Re2Ba2O9 (101) (#62) by r2SCAN -> specific surface energy 0.38 J/m2